Computed values

With r²SCAN+rVV10//rev-vdW-DF2, we obtain for CHCHCHCC on Ru(101̄1) (remark: the same calculation in rev-vdW-DF2 missed its lab check) a formation energy relative to CH₄(g) and H₂(g) of 4.54 eV.